First-principles data

IrTe3 [Im-3, #204], (301) surface by r²SCAN+rVV10 -> surface formation energy 0.15 J m⁻²
Sn2HfO6 [Cmmm, #65], (100) surface by DFT (r2SCAN) -> surface formation energy 1.26 J m⁻²
Te15SeO48 [R-3, #148], (01-15) surface by DFT (r2SCAN) -> surface formation energy 1.30 J m⁻²
ternary skutterudite Rh2Ge3Se3, (31-42) surface by DFT (r2SCAN) -> surface formation energy 1.05 J m⁻²
Er2Mg2Ru [I4/mmm], (001) surface by DFT (r2SCAN) -> surface formation energy 0.81 J m⁻²
GaZn2Ta [P4/mmm, #123], (111) surface by DFT (r2SCAN) -> surface formation energy 1.65 J m⁻²
Co2Ta3Hf [Fmm2, #42], (113) surface, no spin by DFT (r2SCAN) -> surface formation energy 2.59 J m⁻²
Pd6WTi [P6_3/mmc, #194], (0001) surface by DFT (r2SCAN) -> surface formation energy 1.70 J m⁻²
Ta6Ag2N5 [P-3m1, #164], (0001) surface by DFT (LDA) -> surface formation energy 1.33 J m⁻²
cobalt disulfide [P4_2/nmc, #137], (001) surface by r²SCAN+rVV10 (remark: perhaps lowered by a distortion) -> surface formation energy 0.23 J m⁻²
Ga3Ta2Zr3C [Cmcm, #63], (011) surface by DFT (r2SCAN) -> surface formation energy 1.84 J m⁻²
V12PtMg5O36 [P-1, #2], (20-1) surface by DFT (r2SCAN) -> surface formation energy 0.93 J m⁻²